| Formula | Symmetry | System | Method | Remark | Result |
|---|---|---|---|---|---|
| surface reaction cyclo[C(CHCH3)CHCHCHCH]* → cyclo[C(CHCH2)CHCHCHCH]* + H* over the Al-terminated (100) plane of NiAl | - | - | optB88-vdW//rev-vdW-DF2 | not checked against measurements | surface reaction energy ΔE, each adsorbate in its own cell -0.42 eV |
| clean GaAs(001)-c(4×4)β | - | reaction In(CH3)3(g) → In(CH3)2* + CH3* (dissociative adsorption) at the two atoms of one dimer (bare As and bare As), the dimer is the middle one of its block, 1.28 nm² cell | rev-vdW-DF2//r²SCAN+rVV10 | r2SCAN+rVV10 missed its lab check on barriers | Ea (relative to the adsorbed state) 1.12 eV; apparent activation energy (TS relative to the separated reactants) 0.61 eV; reverse reaction barrier 1.73 eV; energetic span δE, max(Ej − Ei) with state j after state i 1.12 eV |
| Hf0.5Zr0.5O2 (Pca2₁) | - | ε = +2% (biaxial), (101) film, Hf16Zr16O64 SQS supercell, uniform P reversal, spacer and polar layers trading places | DFT (PBEsol) | not checked against measurements; another path to the same state is lower | polarisation switching barrier 80.8 meV per formula unit |
| ZnEt2 adsorbed on bare anatase TiO2(001) | - | coverage 0.78 per nm², reacted: split into ZnC2H5 (on O and Ti) and C2H5 (on Ti), 1 Zn-C bond opened | RPBE-D3//r²SCAN+rVV10 | not checked against measurements; the real surface's reconstruction is left out; the surface is metastable, as it has a lower form; other products may be lower | adsorption energy of the reacted state relative to the gas-phase molecule (negative if exothermic) -1.49 eV |
| a-GaZnO (Ga:Zn = 1:1) | - | Zn atom (bonded to 3 O at 1.86 to 1.93 Å), defect-free, melt-quenched sample 5 | HSE06 on r²SCAN geometries | such values missed their lab check; a learned potential made the glass | ⁶⁷Zn C_Q 53.1 MHz |
| clean GaAs(001)-c(4×4)β | - | neutral N atom on As's site, 1.28 nm² cell | rev-vdW-DF2//r²SCAN+rVV10 | r2SCAN+rVV10 missed its lab check | segregation energy to the first (surface) atomic layer, referenced to the eighth layer (negative if favorable) 0.97 eV; segregation energy from the eighth atomic layer to the second atomic layer (a fourfold site next to two anions) (negative if favourable) 0.40 eV; segregation energy from the eighth atomic layer to the second atomic layer (a threefold site next to one anion) (negative if favourable) -0.06 eV; segregation energy from layer 8 to layer 4, negative if favorable -0.59 eV; segregation energy from the eighth atomic layer to the sixth atomic layer (negative if favourable) 0.01 eV |
| zinc-blende GaSb | - | F(i) migration, path: the lowest for long-range travel, charge -1 | DFT (PBEsol) | not checked against measurements | migration energy 0.56 eV; pressure derivative of the migration barrier, dE_m/dP 2.0 Å³; strain derivative of the migration barrier for biaxial strain in the (001) plane (tensile positive) -6 meV/%; minimum strain derivative of the migration barrier over orientations, uniaxial stress along [110] (tensile strain positive) -23 meV/%; maximum strain derivative of the migration barrier over orientations, uniaxial stress along [110] (tensile strain positive) 17 meV/% |
| a-In–Ga–Zn–O with cation ratio In:Ga:Zn = 5:1:3 | - | H atom (neighbours Zn at 1.77 Å (which has 3 O), In at 1.84 Å (5 O); nearest O at 2.33 and 2.55 Å) at an O vacancy holding one H (charge -1; as H on metal; the missing O was bonded to 4 In; nearest metals In at 1.7 Å, In at 1.8 Å, In at 2.2 Å, In at 2.4 Å and Zn at 3.2 Å) | LAK on r²SCAN geometries | such values missed their lab check, which had only other elements; a learned potential made the glass; it may ionize in a larger cell; metals trap two of the electrons, and in HSE06 such forms are almost never as stable as charge +1 | ²H quadrupole coupling constant C_Q 0.044 MHz; ηQ 0.51 |
| amorphous Al2O3 on (-201) β-Ga2O3 | - | O atom (bonded to 3 Al at 1.80 to 1.88 Å; 2.7 Å from the defect's centre; 1.4 Å into the amorphous Al2O3 from the interface) at an O vacancy with added 2 F (charge 0; 0.9 Å into the amorphous Al2O3 from the interface) in a stack | HSE06 hybrid DFT | one small model of the interface; the glass has partly ordered | IAO-derived net atomic charge q(O) in the ground state -0.90 e |
| cubic AlMo3 | No. 223 | structure type Cr3Si, tensile axis ∥ [100], other σij = 0 | r2SCAN meta-GGA | - | lateral strain ε_lat parallel to [010] at 15% axial extension -2.5 %; lateral strain ε_lat parallel to [010] at 17.5% axial extension -2.9 % |
| S vacancy plus O close to the interface between amorphous SiO2 and a MoS2 monolayer | - | 1.5 Å from interface 1 in monolayer MoS2 | HSE06+D3(BJ) | one site in one model; a broken-symmetry spin state; not checked against measurements | Eb (>0 bound, free O atom reference) with EF at the CBM of ML MoS2 6.17 eV |
| adsorbate-free Ta(110) surface | - | ordered monolayer of the phosphonic acid C18H39O3P (R-PO(OH)2 → RPO3* + H2, R = octadecyl), 4.35 molecules per square nanometre, with 1 in the computational cell | rev-vdW-DF2 | this kind of calculation missed its lab check; such changes were mostly too negative | ΔΦ -2.15 eV |
| alpha-quartz GeO2 | - | Si(Ge)–Hf(Ge), charge +1, spin 1/2, about C1 symmetry, nucleus: Hf with 4 O at 1.90 to 2.10 Å, part of the defect, 2.1 Å from the atom with the most spin | r²SCAN on HSE06 geometries | HSE06, which gave the structure, may spread the hole too far; the isotropic part lacks core polarization | Hf-177 isotropic HFCC -22.9 MHz; axial part (A∥ − A_iso)/2 of the ¹⁷⁷Hf hyperfine tensor 0.66 MHz |
| isolated Mn atom on suspended defect-free single-layer 2H-WSe2, strained 6% biaxially in tension | - | - | HSE06+rVV10 on r²SCAN+rVV10 geometries | the same calculation in r2SCAN+rVV10 missed its lab check | E_bind at the most favourable binding site, free-atom reference, positive when bound 1.40 eV; transition-state energy for penetration relative to the free atom -0.44 eV |
| α-cristobalite SiO2(101) with 4.9 single silanols per nm² | - | band of the O-H stretch of weakly hydrogen-bonded OH bonded to Si (mixed with the O-H stretch of OH bonded to Si; the higher in wavenumber of 2 such; one mode per cell) at the reacting site after the step O-SiMe3* + AlMe3 → O-AlMe2* + SiMe4 (earlier: SiMe3(NMe2) binds at O-H and loses NMe2 as HNMe2), 1.6 nm² cell | r²SCAN+rVV10 | such values missed their lab check in r2SCAN+rVV10; the product may have lower forms; rough for a hydrogen-bonded group | 0→1 transition wavenumber (Morse oscillator estimate) 3587 cm^-1 |
| cubic MgO | No. 225 | V(Mg)–N(O), charge 0, spin 1/2, about Cs symmetry, nucleus: N with 1 O at 1.42 Å and 3 Mg at 2.10 to 2.21 Å, part of the defect and with the most spin | r²SCAN on HSE06 geometries | this charge is never the stable one | CQ(¹⁴N) -8.20 MHz; N↑ − N↓ in the atom's Voronoi cell 0.686 electrons |